Calculated properties

Within r²SCAN+rVV10, the etch step (*Si)(*SiH)2Si(OH) + H2O(g) + NH3(g) → (*SiH)2Si(OH)2 + *SiH + NH3(g) (H2O breaking the Si-Si back bond, with NH3 as the proton's relay) on Si(110), with one H on each top Si atom (1.25 nm² cell) is found to have a Δμ⊥ per cell (outward positive, post-step minus pre-step surface, any gas product gone) of 0.14 e Å.

Within r²SCAN+rVV10, the reaction O-H* + Si2Cl6 → O-Si(SiCl3)Cl2* + HCl (first ligand exchange; SiCl3 = trichlorosilyl) on α-quartz SiO2(10-10) with 7.6 vicinal silanols per nm² (1.31 nm² cell) is found to have an outward dipole of the supercell after the reaction and removal of any gaseous by-product, minus that of the pre-reaction surface of 0.19 e Å.